Crystal & System & Theory & Remark & Result \\
\hline
a-SiO2 (4.1 OH/nm²) & reaction O-[C5H13O2Si]* + MoO2Cl2 → O-MoOCl2(O[C5H13O2Si])* at a full inhibitor layer of trimethoxy(propyl)silane (bound by Si(nPr)(OMe)3 + H* → SiC5H13O2* + CH4O; 2.8 per nm²), supercell area of 1.45 nm² & ωB97M-V//r2SCAN+rVV10 & not checked against measurements; one patch of a glass that a learned potential made; the slab has a lower form & apparent barrier (transition state vs. separated reactants) 0.93 eV; activation barrier relative to the adsorbed state 1.39 eV; reaction energy to the adsorbed products, relative to the separated reactants -0.15 eV \\
exit-channel complex of the gas-phase AlH(CH3)2 + Al(C2H5)3 → AlH(C2H5)(CH3) + Al(C2H5)2(CH3) ligand exchange & spin-zero state & ωB97X-D3(BJ) & - & bond distance d_Al–C of the longer bond created by the reaction 2.13 angstrom; bond order from Mayer analysis of the longer Al–C bond formed on going from reactants to products 0.62 \\
NEt3 adsorbed on hydroxylated anatase TiO2(001), with 4.7 terminal OH per nm² & coverage 0.78 per nm², reacted: C6H16N (with H from the surface, unbound) & rev-vdW-DF2//r2SCAN+rVV10 & not checked against measurements; the real surface's reconstruction is left out; other products may be lower & E_ads for reactive adsorption from the gas phase (negative if exothermic) -1.34 eV \\
gaseous B(CF3)3⁺ & doublet, rearranged, cation of: tris(trifluoromethyl)borane & ωB97X-D3(BJ) & the ion is at best metastable & net Hirshfeld charge on the B atom 0.16 e; integrated spin density on the B atom (Hirshfeld partitioning) 0.16 \\